Simulation summary

Q: What does PBE0-D3(BJ) give for the gas-phase reaction TiF4(NHMe2) → TiF4 + HNMe2 (remark: not checked against measurements)?
A: The BDE at 298 K is 87.6 kJ/mol and the reaction entropy at a temperature of 298 K and a pressure of 1 bar is 156 J/(mol K).

Q: What does r2SCAN give for a Zn atom (neighbours O at 1.96, 1.96, 2.06 and 2.07 Å; nearest metal Zn at 2.88 Å; 4.1 Å from the defect) at an O vacancy (charge +1; the missing O was bonded to 1 Ga and 3 Zn; nearest metals Ga at 1.9 Å, Zn at 2.2 Å, Zn at 2.3 Å, Zn at 2.5 Å and Zn at 3.5 Å) in amorphous gallium-zinc oxide (1:2 Ga:Zn) (remark: a learned potential made the glass; it may ionize in a larger cell; this form is never the stable one in HSE06)?
A: The spin-up minus spin-down s-electron count in the atomic PAW sphere is 0.003 electrons, the atomic p spin population (PAW sphere) is 0.002 electrons and the d-orbital spin population in the atom's PAW sphere is 0.001 electrons.

Task: estimate the r²SCAN+rVV10 result for a C atom (bonded to O and 2 C; one of 4 alike) of gaseous bis(acetylacetonato)platinum (Pt(acac)2) (isolated-molecule calculation).
Answer: internuclear distance of the carbon-oxygen bond 1.28 angstrom, lower end of the C–C bond-length range 1.40 angstrom and maximum C–C bond length 1.50 angstrom

Task: estimate the HSE06 result for an O-for-Te substitution in rhombohedral germanium(II) telluride (remark: this charge state isn't settled).
Answer: minimum O–Ge interatomic distance in charge state 0 1.85 angstrom, O off-site displacement, q = 0 0.85 angstrom, minimum O–Ge interatomic distance in charge state -2 1.86 angstrom and O off-site displacement, q = -2 1.18 angstrom

Task: estimate the ωB97M-V/C-PCM//B3LYP-D4 result for the breaking of the silicon-silicon bond in SiH2F-SiH3 (a molecular model of silicon) by the F⁻ ion in water (associative pathway, 3 additional explicit waters, etchant concentration 1 mol/L) (remark: this method missed its lab check; the change with temperature is unreliable; rough, as its top isn't a saddle).
Answer: log10 of the reaction rate per bond in 1/s from the Eyring equation at 80 °C with 1 M etchant 2.9

Task: estimate the PBE0-D3(BJ)/SMD//B3LYP-D4 result for the Si(OH)3-N(SiH3)2 + HF reaction in water (Si–N bond breaking, silicon nitride cluster model) (associative pathway, 3 additional explicit waters, etchant concentration 1 mol/L) (remark: this method missed its lab check; the change with temperature is unreliable; ωB97M-V's Si-N barriers are far below those from measured etch rates).
Answer: log10 of the reaction rate per bond in 1/s from the Eyring equation at 80 °C with 1 M etchant 1.8

Q: What does rev-vdW-DF2 give for CH3C adlayer on Si-terminated C54-TiSi2(111) (1.36 nm² surface supercell)?
A: The work function at a coverage of 0.7 per nm² is 4.53 eV, the mean atoms-in-molecules (Bader) net charge per adsorbate at 0.7 per square nanometre is -1.72 e, the work function at a coverage of 2.9 per nm² is 4.22 eV, the mean atoms-in-molecules (Bader) net charge per adsorbate at 2.9 per square nanometre is -1.76 e, the work function at a coverage of 4.4 per nm² is 4.08 eV and the mean atoms-in-molecules (Bader) net charge per adsorbate at 4.4 per square nanometre is -1.77 e.

Q: What does transition-state theory on rev-vdW-DF2//r²SCAN+rVV10 (no better than guessing on published processes) give for the initial uptake of MoCl5 after the inhibitor (dimethylamino)trimethylsilane (100 Pa; a layer with a one-molecule gap in each cell wherever it stays) on clean Co(0001) vs. amorphous SiO2 with 4.1 OH/nm² (10 Pa precursor partial pressure) (remark: this method missed its lab check on sticking probabilities; first steps on ideal surfaces, not a film's selectivity; one patch of a glass that a learned potential made; the slab has a lower form; this approach missed its lab check on selectivity; uptake on Co(0001) is rough)?
A: The log10 of the uptake rate ratio of Co(0001) to SiO2 at 250 °C is 8.4.

Task: estimate the r2SCAN result for an In atom (bonded to 5 O; 2.03 Å from the defect) at an O vacancy (charge 0; the missing O was bonded to 4 In; nearest metals In at 2.0 Å, In at 2.1 Å, In at 2.3 Å, In at 2.4 Å and In at 3.5 Å) in amorphous indium-zinc oxide (5:1 In:Zn) (remark: such values missed their lab check, which had only other elements; a learned potential made the glass; it may ionize in a larger cell).
Answer: C_Q (e²qQ/h) of ¹¹⁵In 235 MHz and asymmetry parameter of the nuclear quadrupole interaction 0.19

Q: What does optB88-vdW//rev-vdW-DF2 give for the surface reaction between WOF4* and AlH2* giving WOF3* and AlH2F* on tungsten (110) (remark: the same calculation in rev-vdW-DF2 missed its lab check)?
A: The activation energy relative to the separately adsorbed reactants is 0.28 eV.

Task: estimate the ωB97M-V//r²SCAN+rVV10 result for the reaction C2H5O* + H2O → EtOH + OH* at a full inhibitor layer of ethanol (bound by EtOH + OH* → C2H5O* + H2O; 5.4 per nm²) on amorphous Al2O3 with 7.2 OH/nm² (1.11 nm² surface unit cell) (remark: r2SCAN+rVV10 missed its lab check on layers' densities and losses; one patch of a glass that a learned potential made; the reference surface relaxed to a lower form; the slab has a lower form).
Answer: ΔE‡ (from the adsorbed state) 0.91 eV, transition-state energy relative to the separated reactants 0.07 eV, reaction energy from the separated reactants to the adsorbed products -0.19 eV, reaction energy from the separated reactants to the separated products 0.21 eV and desorption energy E_des of the gas-phase product 0.40 eV

Q: What does r2SCAN give for interstitial H next to a Pt substitutional in diamond cubic elemental silicon (space group Fd-3m) (charge -1, C1 but nearly Cs symmetry, local vibrational mode: the highest of 3, mainly a stretch of Pt-H) (remark: the ground state's spin is unsure)?
A: The fraction of the mode's kinetic energy localized on the defect's H atom is 1 and the angle between ⟨111⟩ and the displacement of the defect H atom is 5 deg.

Q: What does r²SCAN on r²SCAN+rVV10 geometries give for the reaction Si-O + H2S → Si-SH + H-O of one molecule with one Si-O bond in a-SiO2 (one representative site, d(Si–O) = 1.62 Å, ∠Si–O–Si = 142°, attacked Si bound to 4 O, leaving O to 2 Si) (remark: not checked against measurements; a learned potential made the glass)?
A: The initial-state energy (molecule next to the bond) referenced to the free gas and the bare glass is -0.02 eV.

Task: estimate the transition-state theory on HSE06-D3(BJ)//r²SCAN+rVV10 result for the reaction O-H* + MoCl5 → O-MoCl4* + HCl at a full inhibitor layer of aniline (bound by aniline + OH* → C6H6N* + H2O; 2.3 per nm²), less one molecule per cell, on hydroxylated monoclinic ZrO2(-111), with 4.5 bridging OH per nm² (1.33 nm² cell, gas at 10 Pa) (remark: not checked against measurements; its electronic state is in doubt; with estimated vibrations).
Answer: activation energy of the reaction from the adsorbed state, from the local Arrhenius slope at 400 °C 0.76 eV, log10 of the first-order rate constant for reaction of the adsorbed species, in s⁻¹, at 400 °C 7.9, log10 of the back-reaction rate constant in s⁻¹ at 400 °C 6.9 and log10 of the reactive sticking probability at 400 °C 0.0

Task: estimate the LAK on r²SCAN geometries result for an O atom (bonded to 1 In, 1 Ga and 2 Zn; 2.49 Å from the defect) at an O vacancy holding two H (charge +2; as one H on metal and a hydroxyl; the missing O was bonded to 3 Ga; nearest metals Ga at 1.6 Å, Ga at 2.1 Å, Ga at 2.7 Å, Ga at 2.9 Å and In at 3.4 Å) in melt-quenched amorphous InGaZnO4 (quench rate 3 K/ps) (remark: such values missed their lab check; a learned potential made the glass; includes a lasting rearrangement of the glass).
Answer: C_Q (e²qQ/h) of ¹⁷O -3.54 MHz

Q: What does r²SCAN + Landauer transport give for the N-terminated rock-salt TaN(111) / L12 Al3Sc(111) junction (written bottom/top, 13:4 surface unit cells matched, mismatch strain up to 1.6%, each crystal twisted by 14° from the previous one (close-packed rows)) (remark: this method missed its lab check on sharp joins of pure metals; an idealized interface; a lower structure may exist)?
A: The resistance-area product is 3.88 fΩ m², the average electron backscattering probability at the interface for incidence from the lower TaN is 88.2 %, the mean electron reflection probability, upper Al3Sc side is 63.7 % and the area-normalized Landauer conductance is 0.1958 ×10¹⁵ S/m².